First-principles data

With PBEsol ΔSCF on r2SCAN+rVV10 geometries, we obtain for a surface W atom (bonded to 10 W, and to F of the adsorbate; 0.1 Å above the adsorbate-free surface's top heavy atom; one of 4 alike) beside reacted CF3 (split into CF (on W) and 2 × F (on W)) on bare W(110) (coverage 0.88 per nm²) (remark: its lab check passed, but had no case like this; other products may be lower) a W 4f7/2 core-level binding energy relative to EF (calibrated against one experimental peak) of 31.41 eV and a W 4f7/2 binding energy shift relative to the substrate peak of 0.02 eV.

Calculations on a W atom (in C12H30N4W; bonded to 4 N, and to 2 O of the surface) of reacted W(NtBu)2(NMe2)2 (turned into C12H31N4OW (with OH from the slab, on Hf and O)) on surface-hydroxylated m-HfO2(-111) (2.3 OH_t and 2.3 OH_br per nm²) (coverage = 0.57/nm2) with PBEsol ΔSCF on r2SCAN+rVV10 geometries (remark: its lab check passed, but had no case like this; its calibration, in a metal, may not carry over; other products may be lower; less sure for a transition metal in a compound) yield a W 4f7/2 binding energy (referenced to the vacuum level of the adsorbate-free surface, calibrated to one measured line) of 38.21 eV.

With r2SCAN ΔSCF on r2SCAN+rVV10 geometries, we obtain for a W atom (in F5W; bonded to 5 F, and to O of the surface) of the adsorbed product of the step O-H* + WF6 → O-WF5* + HF on hydroxylated rutile SnO2(110) with 4.7 terminal and 4.7 bridging OH per nm² (coverage = 0.78/nm2) (remark: its lab check passed, but had no case like this; its calibration, in a metal, may not carry over; the product may have lower forms; less sure, as electrons probably drifted into a level that the hole pulls down; functionals disagree widely; less sure for a transition metal in a compound) a W 4f7/2 binding energy (referenced to the vacuum level of the adsorbate-free surface, calibrated to one measured line) of 42.59 eV.

With HSE06 ΔSCF on r2SCAN+rVV10 geometries, we obtain for a W atom (in a molecule with no bond to the surface; bonded to 6 C) of intact adsorbed W(CO)6 on a-InGaZnO4 (6.9 OH/nm²) (coverage = 0.86/nm2) (remark: its lab check passed, but had no case like this; one small patch, and a learned potential made the glass; the surface is metastable, as it has a lower form; its calibration, in a metal, may not carry over; less sure for a transition metal in a compound) a W 4f7/2 binding energy (referenced to the vacuum level of the adsorbate-free surface, calibrated to one measured line) of 36.68 eV.

Calculations on a W atom (bonded to 5 Cl, and to 3 Rh of the surface) of intact adsorbed WCl5 on clean Rh(111) (coverage = 1.01/nm2) with RPBE ΔSCF on r2SCAN+rVV10 geometries (remark: its lab check passed, but had no case like this; includes a rearrangement of the slab; may be in another magnetic state; its calibration, in a metal, may not carry over; at best metastable, as a reacted form is lower; less sure for a transition metal in a compound) yield a W 4f7/2 core-level binding energy relative to EF (calibrated against one experimental peak) of 32.22 eV.

Calculations on an added W atom (bonded to 6 O at 1.78 to 2.21 Å; 3.0 Å into the amorphous In3GaZn2O8 from the interface) at W on In's site with added H (charge +4; 4.5 Å into the amorphous In3GaZn2O8 from the interface) in a stack of a-HfO2 on a-In3GaZn2O8 with HSE06 ΔSCF (remark: atoms' shifts narrowly missed their lab check; one small model of the interface; includes a wider rearrangement of the stack) yield a W 4f7/2 core-level binding energy referenced to the a-In3GaZn2O8 VBM (calibrated against one experimental line) of 34.10 eV.

Calculations on a W atom (bonded to 1 N at 2.08 Å, 1 O at 2.37 Å and 6 W at 2.65 to 3.23 Å; bonded to the added N; in the electrode's outer plane) at N on O's site (1.3 Å outside the electrode's outer plane) in a stack of amorphous HfO2 between W(110) electrodes with 6.2 more O per nm² with r2SCAN ΔSCF (remark: atoms' shifts narrowly missed their lab check; one small model of the interface; the stack has a lower, rebuilt form) yield a Fermi-level-referenced W 4f7/2 binding energy (calibrated with one measured line) of 31.35 eV and a W 4f XPS peak shift on the binding-energy scale, measured from the mean position inside the defect-free electrode of 0.27 eV.

Calculations on a W atom (bonded to 5 Cl, and to O of the surface) of intact adsorbed WCl5 on p(2×1)-O/Mo(110) (0.5 ML, threefold hollow) (coverage = 0.89/nm2) with r2SCAN ΔSCF on r2SCAN+rVV10 geometries (remark: its lab check passed, but had no case like this; partly dissociated, with a bond stretched by over 18%; its calibration, in a metal, may not carry over; at best metastable, as a reacted form is lower; about the mean of a spin-split line; may include a change of magnetic state; less sure for a transition metal in a compound) yield a W 4f7/2 core-level binding energy relative to EF (calibrated against one experimental peak) of 32.37 eV.